Compound	Space group	Case	Functional	Remark	Result
(110) surface of molybdenum carrying 3.6 F per nm² on the terrace	-	etch step *MoOF2 + *F → MoOF3(g) (the Mo is an adatom, and takes F from the terrace), 1.12 nm² cell	RPBE//r²SCAN+rVV10	not checked against measurements; the open-shell product is less sure	overall activation energy with desorption included, taken as the largest climb from any state to a later one 2.66 eV
gaseous TaHCl4	-	name: tetrachlorohydridotantalum	binary-encounter-Bethe (BEB) theory on Hartree-Fock orbitals with an ωB97M-V threshold	not checked against measurements; Hartree-Fock's electronic state may differ from DFT's	peak electron-impact TICS 15.8 Å²; energy of the electron-impact ionisation cross-section maximum 72 eV
the gas-phase reaction GaH2(SiMe3) → GaH2 + SiMe3	-	-	ωB97M-V//PBE0-D3(BJ)	not checked against measurements	enthalpy of bond dissociation at 298 K 289.1 kJ mol⁻¹; reaction Gibbs free energy at 298 K and 1 bar 246 kJ mol⁻¹; reaction Gibbs free energy at 500 K and 1 bar 215 kJ mol⁻¹; reaction Gibbs free energy at 700 K and 1 bar 185 kJ mol⁻¹
Si$_2$N$_2$O	Cmc2$_1$, no. 36	carbon–hydrogen complex (C$_\text{N}$–H$_\text{i}$), charge -1, spin 1/2, about C1 symmetry, nucleus: C with 1 H at 1.76 Å and 3 Si at 1.77 to 1.78 Å, part of the defect, 1.76 Å from the atom with the most spin	r²SCAN on HSE06 geometries	this charge is never the stable one	site spin magnetisation (Voronoi-cell integration) 0.354 electrons
H-terminated Si(111) with one H per top-layer Si atom	-	etch step (*Si)2SiBr2 + Br(g) → (*Si)SiBr3 + *Si• (Br• breaking the Si-Si back bond; once the site has reacted with 1 HBr), 1.15 nm² cell	r²SCAN+rVV10	its electronic state is in doubt; the saddle covers only a later part of the step	r(Si-Br) at the TS, bond formed 2.33 Å; Si-Si interatomic distance at the saddle point, a bond the reaction breaks 2.79 Å; lower bound on the barrier's imaginary frequency along the reaction coordinate at the transition state 13 cm-1
NiSi(010) (clean surface, Pnma indexing, b = shortest axis)	-	surface Ni atom (bonded to H and 4 Si, and to Si of the adsorbate; 0.2 Å above the adsorbate-free surface's top heavy atom) beside intact adsorbed SiH4, coverage 0.89 per nm²	PBEsol ΔSCF on r²SCAN+rVV10 geometries	its lab check passed, but had no case like this; the thin slab distorts; the surface is metastable, as it has a lower form; its calibration, in a metal, may not carry over; at best metastable, as a reacted form is lower	Ni 2p3/2 binding energy (referenced to the Fermi level, calibrated to one measured line) 853.36 eV
amorphous In-Ga-O with In:Ga = 1:2	-	In atom (bonded to 6 O; to 5 O without the defect; 2.55 Å from the defect) at interstitial H (charge -1; as a hydroxyl; nearest metals Ga at 2.5 Å, In at 2.6 Å, Ga at 2.6 Å, In at 2.8 Å and Ga at 2.9 Å)	LAK on r²SCAN geometries	such values missed their lab check, which had only other elements; a learned potential made the glass; metals trap two of the electrons, and in HSE06 such forms are almost never as stable as charge +1; includes a lasting rearrangement of the glass	C_Q(¹¹⁵In) 178 MHz
a shorted capacitor of polar (Pca21) Hf0.5Zr0.5O2 (001) between RuAl(110) electrodes	-	6 cation planes thick, ordered alloy, CsCl-type RuAl strained to fit the film, abrupt single-domain model, polarization counted from cubic fluorite, at the interface that the polarization points toward	r²SCAN+rVV10	not checked against measurements; the film reconstructed here	interfacial O–Al contact density (O in the film, Al in the electrode) 5.0 per nm²; length of the shortest contact between oxygen in the film and aluminum in the electrode 1.83 Å; average O(film)–Al(electrode) contact distance 1.91 Å; interfacial O–Ru contact density (O in the film, Ru in the electrode) 7.6 per nm²; length of the shortest contact between oxygen in the film and ruthenium in the electrode 2.16 Å; average O(film)–Ru(electrode) contact distance 2.33 Å